DFT results

The Sc_Dy defect in cubic dysprosium oxide in Ia-3 (on the 8a site with 6 O neighbours at a mean 2.28 Å) was studied in HSE06 (remark: this charge state isn't settled), where its shortest Sc–O bond length, q = +2 equals 2.02 Å and its displacement of Sc from the lattice site in charge state +2 equals 0.18 Å.
The Sc_Be defect in wurtzite beryllium oxide in P6_3mc was studied in DD-RSH-CAM, where its shortest Sc–O bond length, q = +1 equals 1.90 Å, its displacement of Sc from the lattice site in charge state +1 equals 0.12 Å, its shortest Sc–O bond length, q = 0 equals 1.95 Å, its displacement of Sc from the lattice site in charge state 0 equals 0.20 Å, its shortest Sc–O bond length, q = -2 equals 1.99 Å and its displacement of Sc from the lattice site in charge state -2 equals 0.48 Å.